DFT results

rhombohedral GaInZnO4 (R3m, rhombohedral), Fe dopant on an In site (FeIn), ordered model, charge state 0, 5 unpaired spins, defect density 1e20 cm^-3, relaxation time approximation at 300 K by r2SCAN + T-matrix and Boltzmann transport (remark: this method missed its lab check; leaves out scattering by the defect's spin or reorientation; the real, disordered material conducts heat much less well) -> cutoff phonon mean free path for 50% accumulation of κ_lat 160 nm